{"compound": "Al2As3Ga3PSb", "space_group": "Cm", "method": "PET-OMat-S (machine-learned potential)", "bulk modulus [GPa]": 60}